Simulation summary

With HSE06, we obtain for SrYMgTaO6 [P-1] a calculated minimum direct band gap of 6.01 eV. Calculations on KTi20O8N16 [P-3m1, no. 164] with r²SCAN yield an elastic shear modulus of 57 GPa and a modulus of elasticity of 144 GPa. Calculations on Cd2SiAs2Br2 [I-42d, no. 122] with r2SCAN+rVV10 yield an elastic shear modulus of 15 GPa and a modulus of elasticity of 40 GPa. With HSE06, we obtain for Mg38GeO40 [P1, no. 1] a mass density of 3.67 g cm⁻³ and an energy relative to competing phases of 20 meV per atom. Calculations on ThNCl [R-3m, no. 166] with r2SCAN+rVV10 yield an atomic volume of 22 Å3/atom. Calculations on Pb2U3O11 [Cm, no. 8] with r²SCAN yield a formation energy of -2.8 eV/atom. With r²SCAN, we obtain for Gd3Lu4ScH8O8 [P-4, no. 81] an atomic volume of 12 Å3/atom. With r²SCAN, we obtain for Nb15TcC16 [Im-3m, no. 229] a DOS at EF of 0.32 per eV per atom. Calculations on In4Se5 [Pbcm, no. 57] with r2SCAN+rVV10 yield a mass density of 5.40 g cm⁻³, an energy relative to competing phases of 52 meV per atom and a cohesive energy of 3.29 eV/atom. With r2SCAN+rVV10, we obtain for HfGe2Se2 [P4/nmm, no. 129] a mass density of 7.99 g cm⁻³, a cohesive energy of 4.69 eV/atom and a DOS at EF of 0.143 per eV per atom. Calculations on litharge (PbO) with vdW-DF-cx yield a mass density of 9.34 g cm⁻³ and an energy relative to competing phases of -188 meV per atom. As measured, it has a density of 9.3 g/cm³ (litharge (tetragonal)). With r²SCAN, we obtain for Ba3SrGa2Sb2O12 [R3m, no. 160] a mass density of 6.53 g cm⁻³, an energy relative to competing phases of 44 meV per atom and a cohesive energy of 5.04 eV/atom. With r²SCAN, we obtain for TiTaS [Pmm2] an atomic volume of 16 Å3/atom. With r²SCAN, we obtain for Cu2GeSe2S [Imm2, no. 44] an atomic volume of 20 Å3/atom. Calculations on SiC [Cmc2_1, no. 36] with r²SCAN yield a mass density of 3.15 g cm⁻³, an energy relative to competing phases of 64 meV per atom and a cohesive energy of 6.38 eV/atom. As measured, SiC (4-layer polytype, P63mc) has a density of 3.21 g/cm³ (ceramic, sintered, mixed 4H/6H, powder with 0.6 wt% O). As measured, SiC (zincblende, F-43m) has a cohesive energy of 6.15 eV per atom. With r²SCAN, we obtain for double perovskite La2MgTiO6(010) surface a surface energy γ of 1.3 J m⁻².